Computed values

| formula | space group | method | remark | net magnetization [μB per atom] |
|---|---|---|---|---|
| Hg16Be16OTe31 | C2 | HSEsol | - | 0.0 |
| Mn9Co4Ga11 intermetallic | C2/m | r2SCAN | the magnetic order is undecided | 0.0 |
| ScBO3 | C2/c | r2SCAN | - | 0.0 |
| Sr2Pd3In intermetallic | R-3m | r2SCAN | - | 0.0 |
| dolomite-type MgSn(BO3)2 | - | r²SCAN+U | - | 0.0 |
| scandium zinc nitride (Sc2ZnN) | Cmcm | r2SCAN | - | 0.0 |
| α-CuAlCl4 | - | r2SCAN | - | 0.0 |
| FeCo6Al5 | P-3m1 | r2SCAN | the magnetic order is undecided | 0.0 |
| AlAsO4 | Cmmm | r2SCAN | - | 0.0 |
| dysprosium bismuth telluride (DyBiTe) | P4/nmm | r²SCAN+rVV10 | 4f moments left out | 0.0 |
| Y3GeN | Cmcm | r2SCAN | - | 0.0 |
| scandium copper sulfide (Sc4CuS2) | P6_3/mmc | r2SCAN | the magnetic order is undecided | 0.0 |